Calculated properties

optB88-vdW//rev-vdW-DF2 gives SiHF* → SiH* + F* on the Si-terminated Mo$_3$Si(110) surface (remark: the same calculation in rev-vdW-DF2 missed its lab check) an activation energy (E$_a$) relative to the adsorbed reactant state of 0.66 eV.

r2SCAN+rVV10//rev-vdW-DF2 predicts that dissociation of adsorbed Ru(CH$_3$C(CH)C(CH$_2$)CH$_3$)(CO)$_3$ into adsorbed Ru(CO)$_3$ and adsorbed CH$_3$C(CH)C(CH$_2$)CH$_3$ on Ru(0001) (remark: the same calculation in rev-vdW-DF2 missed its lab check) has an activation energy (E$_a$) relative to the adsorbed reactant state of 0.11 eV.

RPBE//rev-vdW-DF2 predicts that cyclo[CH(O)CHCHCHCHCH]* + * → cyclo[CCHCH(O)CHCHCH]* + H* over Mo(321) has an activation energy (E$_a$) relative to the adsorbed reactant state of 1.43 eV.

optB88-vdW//rev-vdW-DF2 gives C$_2$H$_2$* → 2 CH* on B-precovered Ir(111) (23.3 B/nm²) (surface cell area 1.03 nm²) (remark: the same calculation in rev-vdW-DF2 missed its lab check on clean surfaces' barriers; the surface itself rearranges; the layer rearranges into a higher form than its reference, and a lower one may exist; the saddle has no imaginary mode on a rigid slab; the search may have missed a lower arrangement of the layer) an activation energy (E$_a$) relative to the adsorbed reactant state of 1.32 eV.

r2SCAN+rVV10//rev-vdW-DF2 gives the dissociation of adsorbed CH$_3$NH into adsorbed CH$_2$NH and H on the Al/Ni-terminated NiAl(110) surface (remark: the same calculation in rev-vdW-DF2 missed its lab check) an activation energy (E$_a$) relative to the adsorbed reactant state of 1.02 eV.

RPBE//rev-vdW-DF2 gives the dissociation of adsorbed CH$_3$CHCH into adsorbed CH$_3$CCH and H on Mo/N-terminated β-Mo$_2$N(001) an activation energy (E$_a$) relative to the adsorbed reactant state of 0.35 eV.

optB88-vdW//rev-vdW-DF2 gives the reaction Al(C2H5)* → Al* + C2H5* on Al-terminated Al3Ti(110) (remark: the same calculation in rev-vdW-DF2 missed its lab check) an activation energy (E$_a$) relative to the adsorbed reactant state of 1.06 eV.

optB88-vdW//rev-vdW-DF2 gives the reaction Ni(tmeda)Cl2* → Ni(CH3N(CH3)CH2CHN(CH3)CH3)Cl2* + H* on Si-terminated NiSi2(111) (tmeda: tetramethylethylenediamine) (remark: the same calculation in rev-vdW-DF2 missed its lab check; a much lower path may exist; it probably has a faster way to split) an activation energy (E$_a$) relative to the adsorbed reactant state of 2.72 eV and an E$_{TS}$ − E(gas-phase reactant) of 0.97 eV.

RPBE//rev-vdW-DF2 gives the reaction Co(iPr-dad)* → Co(CH3CH(CH3)NCHCHNC(CH3)CH3)* + H* on Al/Co-terminated CoAl(110) (iPr-dad: 1,4-diisopropyl-1,4-diazabutadiene) an activation energy (E$_a$) relative to the adsorbed reactant state of 0.20 eV.

optB88-vdW//rev-vdW-DF2 gives the reaction Ni(CH2CHCH2)2* → Ni(CH2CHCH2)* + CH2CHCH2* on Ni-terminated δ-Ni2Si(100) (axes b < a < c) (remark: the same calculation in rev-vdW-DF2 missed its lab check) an activation energy (E$_a$) relative to the adsorbed reactant state of 0.14 eV and an E$_{TS}$ − E(gas-phase reactant) of -2.57 eV.

r2SCAN+rVV10//rev-vdW-DF2 gives *BCl$_2$ → *BCl + *Cl over Rh(211) (remark: the same calculation in rev-vdW-DF2 missed its lab check; the slab's lower magnetic state isn't used) an activation energy (E$_a$) relative to the adsorbed reactant state of 0.00 eV.

rev-vdW-DF2 predicts that the elementary step CH$_3$C(CH$_2$)N* + * → CH$_3$CN* + CH$_2$* on Cu(111) (remark: this method missed its lab check) has an activation energy (E$_a$) relative to the adsorbed reactant state of 1.43 eV.

RPBE//rev-vdW-DF2 gives the elementary step CH$_3$CH(CH$_3$)NCH(O)CHNCH(CH$_3$)CH$_3$* + * → CH$_3$CH(CH$_3$)NCHCHO* + CH$_3$CH(CH$_3$)N* on Ni(111) an activation energy (E$_a$) relative to the adsorbed reactant state of 0.63 eV.

r2SCAN+rVV10//rev-vdW-DF2 gives the reaction Co(CH2CHCH2)(CO)3* → Co(CO)3* + CH2CHCH2* on Si-terminated CoSi2(111) (remark: the same calculation in rev-vdW-DF2 missed its lab check; an adsorbed state has a lower form, perhaps behind a barrier; DFT didn't follow the whole path) an activation energy (E$_a$) relative to the adsorbed reactant state of 0.89 eV.

r2SCAN+rVV10//rev-vdW-DF2 predicts that the reaction SiI2* → SiI* + I* on Si-terminated TaSi2(10-12) (remark: the same calculation in rev-vdW-DF2 missed its lab check) has an activation energy (E$_a$) relative to the adsorbed reactant state of 0.01 eV and an E$_{TS}$ − E(gas-phase reactant) of -2.54 eV.

RPBE//rev-vdW-DF2 predicts that the reaction Al(hfac)I2* → Al(hfac)I* + I* on Al-terminated θ-CuAl2(001) (hfac: hexafluoroacetylacetonate) (remark: an adsorbate has partly split; an earlier saddle may be higher; the top lies below the separated reactants or products) has an activation energy (E$_a$) relative to the adsorbed reactant state of -0.10 eV.

rev-vdW-DF2 predicts that the reaction Al(C2H5)F* → AlF* + C2H5* on Al-terminated γ-TiAl(110) (remark: this method missed its lab check; the top lies below the separated reactants or products) has an activation energy (E$_a$) relative to the adsorbed reactant state of 0.50 eV.

r2SCAN+rVV10//rev-vdW-DF2 gives the dissociation of adsorbed Ti(NH$_2$)I$_2$ into adsorbed Ti(NH)I$_2$ and H on the N/Ti-terminated TiN(100) surface (remark: the same calculation in rev-vdW-DF2 missed its lab check) an activation energy (E$_a$) relative to the adsorbed reactant state of 1.06 eV.

RPBE//rev-vdW-DF2 predicts that the reaction SiF2N(CH3)2* → SiFN(CH3)2* + F* on Si-terminated tetragonal WSi2(112) has an activation energy (E$_a$) relative to the adsorbed reactant state of 0.63 eV.

optB88-vdW//rev-vdW-DF2 gives the reaction Ta((CH3)3CN)(N(CH3)2)3* → Ta((CH3)3CN)(CH3NCH2)(N(CH3)2)2* + H* on Al-terminated Al3Ta(110) precovered with 15.1 H per nm² (surface cell area 1.86 nm²) (remark: the same calculation in rev-vdW-DF2 missed its lab check on clean surfaces' barriers) an activation energy (E$_a$) relative to the adsorbed reactant state of 1.74 eV and an E$_{TS}$ − E(gas-phase reactant) of 0.39 eV.

optB88-vdW//rev-vdW-DF2 predicts that dissociation of adsorbed CH$_3$CH into CH$_2$CH* and H* on Si-terminated C54 TiSi$_2$(111) (remark: the same calculation in rev-vdW-DF2 missed its lab check) has an activation energy (E$_a$) relative to the adsorbed reactant state of 0.67 eV.

optB88-vdW//rev-vdW-DF2 predicts that *Al(CH$_3$)Br → *Al(CH$_3$) + *Br over W(110) (remark: the same calculation in rev-vdW-DF2 missed its lab check; a bond is so stretched that an adsorbate may be little more than its pieces) has an activation energy (E$_a$) relative to the adsorbed reactant state of 0.01 eV.

optB88-vdW//rev-vdW-DF2 gives the decomposition of CH$_3$NCH$_2$* into CH$_2$NCH$_2$* and H* over the Mo/Si-terminated (110) facet of MoSi$_2$ in its tetragonal phase (remark: the same calculation in rev-vdW-DF2 missed its lab check) an activation energy (E$_a$) relative to the adsorbed reactant state of 1.00 eV and an E$_{TS}$ − E(gas-phase reactant) of -1.09 eV.

r2SCAN+rVV10//rev-vdW-DF2 predicts that the reaction CH3C(CH2)CH2* → tmm* + H* on Ru/Si-terminated CsCl-type RuSi(110) (tmm: trimethylenemethane) (remark: the same calculation in rev-vdW-DF2 missed its lab check) has an activation energy (E$_a$) relative to the adsorbed reactant state of 1.15 eV.